DFT results

La2Fe17 (R-3m), -1% biaxial strain in the (0001) plane; r²SCAN; net magnetization 2.19 μ_B/atom
Si2N2O (disilicon dinitride oxide) (Cmc21, orthorhombic); HSE; calculated E_gap 6.56 eV
Mo2IrAg2Pt3 (Pmm2, orthorhombic); MS0; calculated E_gap 0.00 eV
Li2BaSnSTeSe2 (Cm, monoclinic); AM05; volume per atom 28.0 Å3/atom